PET-OMat-S (machine-learned potential) gives δ-NbH2 a polycrystalline P-wave velocity of 6.671 km s⁻¹, a vt (polycrystal) of 3.366 km s⁻¹ and a Debye temperature from elastic constants of 561.7 K.
PET-OMat-S (machine-learned potential) gives MnS in Fm-3m, cubic (remark: not the ground state) a polycrystalline P-wave velocity of 5.253 km s⁻¹, a vt (polycrystal) of 3.305 km s⁻¹ and a Debye temperature from elastic constants of 435.6 K. As measured, it has a Debye temperature of 318 K (diffraction, neutral-atom scattering factors, X-ray Debye-Waller factors).